{"formula": "hexagonal Ta2S3 (tantalum sulfide)", "sg": "P-62m, hexagonal", "xc": "DFT-r2SCAN", "calculated E_gap [eV]": 0.00}
{"formula": "trigonal Ba3ZnOs2O9 (barium zinc osmium oxide)", "sg": "P-3m1, trigonal", "xc": "DFT-HSE06", "calculated E_gap [eV]": 2.45}
{"formula": "Y4PoTe5", "sg": "F222", "case": "start: r²SCAN", "xc": "GW (G0W0@r²SCAN)", "calculated E_gap [eV]": 1.52}
{"formula": "monoclinic CrNb2Mo2O14 (chromium niobium molybdenum oxide)", "sg": "Cm, monoclinic", "xc": "DFT-HSE06", "calculated E_gap [eV]": 2.86}
{"formula": "Mg5O4Te", "sg": "Cmcm", "xc": "DFT-r2SCAN", "calculated E_gap [eV]": 2.35}
{"formula": "hexagonal delafossite YCuO2", "xc": "DFT-HSE06", "calculated E_gap [eV]": 3.97, "measured": "YCuO2 (phase not stated): optical gap 3.5 eV"}
{"formula": "trigonal Bi2Mg6O9 (bismuth magnesium oxide)", "sg": "P-3, trigonal", "xc": "DFT-HSE06", "calculated E_gap [eV]": 3.69}
{"formula": "Dy6H8O3Cl4", "sg": "P3m1", "xc": "DFT-HSE06", "remark": "4f levels left out", "calculated E_gap [eV]": 1.98}
{"formula": "trigonal Ba2CaTi3O9 (barium calcium titanium oxide)", "sg": "P3m1, trigonal", "xc": "DFT-HSE06", "calculated E_gap [eV]": 3.94}
{"formula": "MgCdGe2As4", "sg": "I-4", "xc": "DFT-HSE06", "calculated E_gap [eV]": 1.11}
{"formula": "cubic Ni-Cu-Al compound Ni2Cu3Al3", "sg": "Pn-3m, cubic", "xc": "DFT-HSE06", "calculated E_gap [eV]": 0.00}
{"formula": "trigonal LiGdMg2Mo6O16", "sg": "P3m1, trigonal", "xc": "r²SCANh", "calculated E_gap [eV]": 2.44}
{"formula": "triclinic CuInMo2O8 (copper indium molybdenum oxide)", "sg": "P-1, triclinic", "xc": "DFT-HSE06", "calculated E_gap [eV]": 2.99}
{"formula": "tetragonal Ta-Nb-Pd compound Ta10NbPd", "sg": "P4/mmm, tetragonal", "xc": "DFT-r2SCAN", "calculated E_gap [eV]": 0.00}
{"formula": "rhombohedral TlDyS2 (thallium dysprosium sulfide)", "sg": "R-3m, rhombohedral", "xc": "DFT-HSE06", "remark": "4f levels left out", "calculated E_gap [eV]": 2.05}
{"formula": "monoclinic NaMnGe2O6", "sg": "C2/c, monoclinic", "xc": "DFT-HSE06", "calculated E_gap [eV]": 2.78}